Computed values

## single rhodium atom on the (100) face of molybdenum
r2SCAN+rVV10 results
remark: this method missed its lab check on barriers; the slab's magnetism may be an artefact
lowest hopping diffusion barrier: 0.924 eV
hopping diffusion barrier along the second easiest direction: 0.959 eV